DFT results

## amorphous Si3N4 functionalized with NH2 (4.3/nm²) and NH (4.3/nm²), etch step (*N)SiF3 + HF(g) → *NH + SiF4(g) (HF breaking the last Si-N back bond, with a neighbouring group of the surface as the proton's relay; once the site has reacted with 2 HF), at the Si that starts bonded to F at 1.58, F at 1.58, F at 1.58 and N at 1.67 Å, whose 1.67 Å bond breaks, 1.16 nm² cell
HSE06-D3(BJ)//r2SCAN+rVV10 results
remark: its edge-sharing tetrahedra may be unusually reactive; one patch of a glass that a learned potential made; one site of one small amorphous model; the surface is metastable, as it has a lower form
calculated gap of the thin slab with its surface states (after the step, with any gaseous product gone): 4.23 eV
highest occupied level of the slab (after the step, with any gaseous product gone, relative to vacuum): -5.14 eV
lowest unoccupied level of the slab (after the step, with any gaseous product gone, relative to vacuum): -0.91 eV

## α-cristobalite SiO2(101) slab with 4.9 single Si–OH groups per square nanometer of surface, reaction O-Hf(OiPr)3* → O-Hf(OH)(OiPr)2* + MeCH=CH2 (alkene elimination; following O-H* + Hf(OiPr)4 → O-Hf(OiPr)3* + iPrOH; the grafted Hf is bonded to one O and one OH of the surface), 1.63 nm² cell
HSE06-D3(BJ)//r2SCAN+rVV10 results
calculated gap of the thin slab with its surface states (before the step): 6.13 eV
highest occupied level of the slab (before the step, relative to vacuum): -7.28 eV
lowest unoccupied level of the slab (before the step, relative to vacuum): -1.15 eV
calculated gap of the thin slab with its surface states (after the step, with any gaseous product gone): 5.95 eV
highest occupied level of the slab (after the step, with any gaseous product gone, relative to vacuum): -7.20 eV
lowest unoccupied level of the slab (after the step, with any gaseous product gone, relative to vacuum): -1.24 eV